Task: estimate the binary-encounter-Bethe (BEB) theory on G0W0 levels//ωB97X-D3(BJ) result for gaseous PdCp(NH2) (name: amido(cyclopentadienyl)palladium) (remark: not checked against measurements).
Answer: Maxwell-averaged electron ionisation rate coefficient ⟨σv⟩ at Te = 2 eV 1.2e-15 m³/s, Maxwell-averaged electron ionisation rate coefficient ⟨σv⟩ at Te = 3 eV 7.5e-15 m³/s, Maxwell-averaged electron ionisation rate coefficient ⟨σv⟩ at Te = 5 eV 3.9e-14 m³/s and Maxwell-averaged electron ionisation rate coefficient ⟨σv⟩ at Te = 10 eV 1.7e-13 m³/s

Task: estimate the r2SCAN-D4/SMD//B3LYP-D4 result for the aqueous oxidation of the Al-As bond of Al(OH)2(H2O)-AsH2 (a cluster model of AlAs) by Br2 (3 further explicit waters, etchant at 1 mol/L, multistep oxidation) (remark: this method missed its lab check; rough, as its top isn't a saddle; the metal has fewer neighbors than in many solids, so may react far more easily than its film; the metal may hold too few waters; ωB97M-V's barriers on metals are below measured ones).
Answer: largest free energy barrier at 25 °C measured from the reactants or any preceding minimum 3.4 kJ/mol and decadic logarithm of the Eyring–Polanyi rate per bond in s⁻¹ at 25 °C with etchant at 1 mol dm⁻³ 12.2

Q: What does r2SCAN give for Sc- and H-doped o-Hf0.5Zr0.5O2 (Pca2₁), Sc on 6.25% of cation sites and H on 3.12% of anion sites (cell and ions relaxed to zero stress, single Hf15Zr15Sc2O62H2 SQS cell, single-domain state, 1 along the long axis, 3 along P measured from the fluorite phase) (remark: not checked against measurements)?
A: The C44 is 87 GPa, the C55 is 85 GPa and the C66 is 122 GPa.

Q: What does PBEsol on HSE06 geometries give for the complex formed by Sc on the Hf site and an O vacancy defect in baddeleyite-type hafnia (charge +2, spin 1/2, on the O site with 3 Hf at a mean 2.08 Å, about C1 symmetry, nucleus: Hf with 7 O at 2.04 to 2.26 Å, 4.61 Å from the atom with the most spin)?
A: The spin density integrated over the atom's Voronoi cell is 0.002 electrons.

Task: estimate the PBEsol result for fcc Ir symmetric tilt Σ5 (210)/[001] GB with Pt solute (one solute per 0.83 nm² of boundary area) (remark: the same calculation in r2SCAN missed its lab check).
Answer: solute segregation energy to the lowest-energy site from a substitutional site in bulk Ir (negative if bound) -0.47 eV

Q: What does DD-PBE0 on HSE06 geometries give for the complex formed by Al on the Hf site and W on the Hf site in ordered Hf0.5Zr0.5O2 (space group Pc, #7) (polar orthorhombic phase, Hf and Zr in alternate (001) planes, charge 0, spin 1/2, about C1 symmetry, nucleus: Zr with 7 O at 2.06 to 2.27 Å, 3.39 Å from the atom with the most spin) (remark: not checked against measurements)?
A: The ⁹¹Zr nuclear quadrupole coupling constant (NQCC) is 35.6 MHz.

Task: estimate the rev-vdW-DF2 result for an ordered monolayer of the thiol C18H38S (R-SH → RS* + H*, R = octadecyl, H* on a surface anion) on adsorbate-free rutile-type GeO2(110) (2.8 molecules per square nanometre, with 1 in the computational cell) (remark: this kind of calculation missed its lab check; sensitive to the slab's thickness; such tilts were far too large).
Answer: chain tilt with respect to the substrate normal 61 degrees

Q: What does LDA give for wurtzite-structure GaN containing 16.7 at.% lithium and 16.7 at.% niobium relative to total cations (zero pressure, single Ga32Li8Nb8N48 SQS realization, uniform (no nucleation or domain walls) switching through the layered hexagonal structure) (remark: not checked against measurements; a structure has almost no gap, so the k-mesh may be too coarse)?
A: The energy barrier to polarisation reversal, ΔEb is 160.0 meV per formula unit and the energy offset of the reversed-polarization state from the starting state, without dopant migration is -37.1 meV per formula unit.

Q: What does r2SCAN+rVV10 give for C_S in free-standing monolayer 2H-WS2 under 2% biaxial compressive strain (remark: not checked against measurements)?
A: The formation energy when neutral (from graphite and α-S) is 3.81 eV.

Q: What does PBEsol at r2SCAN's lattice give for the complex formed by N on the O site and Ti on the Zr site in monoclinic zirconium dioxide (space group P21/c, #14) (q = +2, 3-coordinate O site, point group C1)?
A: The N–O bond length at the defect is 1.360 Å.

Task: estimate the r2SCAN+rVV10 result for the band of the Al-O stretch of OH bonded to Al, Ga and In (mixed with the Ga-O stretch of O bonded to Al, Ga and In; 2 modes per cell) at the reacting site after the step O-H* + O-AlMe2* → (O)2AlMe* + CH4 (earlier: AlMe3 monomer binds at O-H and loses Me as CH4) on amorphous InGaZnO4 slab bearing 6.9 OH per square nanometer of surface (cell area 1.2 nm²) (remark: not checked against measurements; one small patch, and a learned potential made the glass; noisy force constants; the product may have lower forms).
Answer: surface-normal component of the infrared intensity per cell 10 km/mol

Q: What does r2SCAN give for Pd at the coincidence interface of Mo(110) with Ru(0001) (one solute atom per 1.05 nm², matched at 15:16 surface cells, rotated by 24.7°, Ru strained by 3% and 0.9%) (remark: not checked against measurements; an idealized interface, with no sites tried inside the Ru)?
A: The solute segregation energy to the lowest-energy site from a substitutional site in bulk Mo (negative if bound) is -0.72 eV.